Computed values

A vanadium dopant on a hafnium site in 1T-HfS₂ [P3̄m1] was studied in r2SCAN+rVV10, where its Q_Bader(V), q = +1 equals 1.72 e, its Q_Bader(V), q = 0 equals 1.67 e and its Q_Bader(V), q = -1 equals 1.56 e.
Within r²SCAN, vanadium (V, which isn't a vacancy) on B's site in BN [F-43m] is found to have a Q_Bader(V), q = +2 of 1.99 e, a Q_Bader(V), q = +1 of 1.83 e, a Q_Bader(V), q = 0 of 1.59 e and a Q_Bader(V), q = -1 of 1.39 e.
Vanadium (V, which isn't a vacancy) on B's site in cubic BAs [F-43m] was studied in r²SCAN, where its Q_Bader(V), q = 0 equals 1.08 e and its Q_Bader(V), q = -1 equals 1.04 e.
Within r²SCAN, vanadium (V, which isn't a vacancy) on Hf's site in HfO2 [P42/nmc] (remark: this charge state isn't settled) is found to have a Q_Bader(V), q = +1 of 2.33 e, a Q_Bader(V), q = 0 of 2.17 e, a Q_Bader(V), q = -1 of 1.94 e, a Q_Bader(V), q = -2 of 1.53 e, a Q_Bader(V), q = -3 of 1.53 e and a Q_Bader(V), q = -4 of 0.94 e.